Tl2ZrW3O12 (C2)
functional: r2SCAN
zz component of the Tl electric-field-gradient tensor in its principal axis system: 12.2 ×10²¹ V/m²
η of the EFG at Tl: 0.92
zz component of the Zr electric-field-gradient tensor in its principal axis system: -2.79 ×10²¹ V/m²
η of the EFG at Zr: 0.64
abs(C_Q) for Zr: 11.9 MHz
highest zero-field quadrupole resonance frequency of the Zr nuclei: 3.33 MHz

Y2NiGaGe5 (Amm2)
functional: r2SCAN
free-carrier plasma energy without interband screening: 4.24 eV
smallest principal Drude plasma energy ħω_p: 1.94 eV
position of the lowest plasmon resonance: 15.76 eV
plasmonic quality factor −ε_1/ε_2 at 633 nm: 0.00
solar absorptance of an opaque sample: 41 %
fraction of daylight transmitted by a 10-nm-thick film: 25 %

Ag2SnTe2S (Cmc2_1)
functional: r2SCAN+rVV10
elastic constant C44: 9.0 GPa
elastic constant C55: 12.3 GPa
elastic constant C66: 11.6 GPa

Nb4V2Si5 (Ibam)
functional: r2SCAN
Bader volume averaged over Nb sites: 14.3 Å^3
Bader volume averaged over V sites: 10.4 Å^3
Bader volume averaged over Si sites: 16.5 Å^3